CCSD(T)//PBE0-D3(BJ) gives the gas-phase reaction Nb(OEt)5 + H2 → NbH(OEt)4 + EtOH (remark: not checked against measurements) a molar enthalpy of reaction, Δ_rH_m, at 298 K of 117.8 kJ/mol. one-shot HSE06 on r2SCAN+rVV10 orbitals and geometries gives a free-standing (001) film of 6 cation layers cut from monoclinic (P21/c) Hf0.5Zr0.5O2 (Hf and Zr in alternate planes, with 1 × (O replaced by NH) on each face per 27 Å² cell) (remark: not checked against measurements; sensitive to the arrangement of H; the k-mesh can miss a band edge) an electron affinity (E_vac − bulk EC), higher-E_vac face of 1.97 eV and a bulk-referenced electron affinity (lower-vacuum-level side) of 1.85 eV. ωB97X-D3(BJ) gives gaseous WCl5(NCO)⁻ (doublet, anion of: pentachloro(isocyanato)tungsten) a minimum W–Cl distance between central atom and ligand of 2.304 Å, a longest W–Cl distance from the central atom to a ligand of 2.343 Å, a W–N separation of 1.970 Å, a smallest Cl–W–Cl valence angle of 90 deg, a maximum bond angle θ(Cl-W-Cl) of 178 deg and a smallest chlorine–tungsten–nitrogen angle of 89 deg. DFT-PBEsol predicts that tetragonal P42/nmc HfO2 with Sn substituting 37.5% of the cations (zero stress, one Hf20Sn12O64 special quasirandom structure (SQS)) (remark: the same calculation in r2SCAN+rVV10 missed its lab check; the monoclinic phase is strongly distorted; the tetragonal cell is distorted, and is tetragonal only on average) has a total energy relative to monoclinic of 66.2 meV per formula unit.